DFT results

Within DFT (PBEsol), intermetallic Y2InGa5 [I4/mmm] (fixed Y2Al5In cell) (remark: doubtful) is found to have a DOS within ~0.2 eV of EF of 0.379 states/eV per atom.

Within DFT (PBEsol), CoIrAl2 [Fm-3m] is found to have an atomic volume of 12 Å³/atom.

intermetallic PdAuAgSn [R-3m] (at 5 GPa) was studied in r2SCAN meta-GGA, where its DOS within ~0.2 eV of EF equals 0.318 states/eV per atom.

Within r2SCAN meta-GGA, Mg3Cd3S5Se [P3m1] (shear strain of +6.75% between the [1-100] and [11-20] directions) is found to have a calculated VBM–CBM gap of 2.0 eV.

Within MACE-MPA-0 (machine-learned potential), Li3Ag [Fm-3m] (remark: without LO-TO splitting) is found to have a maximum zone-center phonon frequency (no LO-TO splitting) of 328 cm⁻¹.

CaPbO2 [Pmma] was studied in DFT-LDA, where its ΔEf equals -2.3 eV/atom.

Within DFT (PBE), L12 NbCo3 [Pm-3m] is found to have an atomic volume of 12 Å³/atom.

Within DFT (PBEsol), intermetallic LaPt5 [P6/mmm] is found to have a DOS within ~0.2 eV of EF of 0.721 states/eV per atom.

gallium aluminum arsenide (GaAl3As4) [Amm2] (under uniaxial strain of +3% in the [100] direction) was studied in GFN1-xTB (tight binding), where its energy relative to the unstrained structure equals 4.403 meV atom⁻¹ and its longitudinal stress in uniaxial tension (+) or compression (−) equals 2.052 GPa.

Within DFT (PBE), Si2GeO6 [C222] (at 5 GPa) is found to have an atomic volume of 14 Å³/atom.

Within PET-MAD-S 1.6 (machine-learned potential), In6PAs3Sb2 [P3m1] (-3.6% biaxial (0001) strain at constant perpendicular cell length) is found to have an energy relative to the unstrained structure of 31.91 meV atom⁻¹ and an average in-plane stress (σxx + σyy)/2 (tensile > 0) of -5.121 GPa.

Within r2SCAN meta-GGA, LuAgNi6O8 [R-3] is found to have a magnetic moment of 0.0 μB per atom.

Zn5SSe2Te2 [Imm2] was studied in DFT-LDA, where its electron effective mass m* equals 0.08 m_0.

A free-standing 2D crystal of rhenium molybdenum oxide (ReMoO6) was studied in DFT (PBE) (remark: doubtful), where its E_vac − EF equals 5.9 eV.

Th3Si2 [P4/mbm] was studied in DFT-LDA, where its DOS within ~0.2 eV of EF equals 0.858 states/eV per atom.

Within MACE-MPA-0 (machine-learned potential), In3Al2As4Bi [R3m] is found to have a G_Hill of 16.48 GPa, a Hill Young's modulus EH of 44.40 GPa, an elastic modulus C11 of 72.41 GPa, an elastic modulus C12 of 35.75 GPa, an elastic modulus C13 of 33.18 GPa and an elastic modulus C33 of 87.96 GPa.